| Formula | Symmetry | Case | Theory | Thermopower at 900 K for a doping level of 1e+18 cm⁻³ [uV/K] | Thermopower at 900 K for a doping level of 1e+19 cm⁻³ [uV/K] | Thermopower at 900 K for a doping level of 1e+20 cm⁻³ [uV/K] | Thermopower at 900 K for a doping level of 1e+21 cm⁻³ [uV/K] |
|---|---|---|---|---|---|---|---|
| Mg3CrN4 | No. 31 | holes | r²SCAN+SOC | 829 | 631 | 433 | 241 |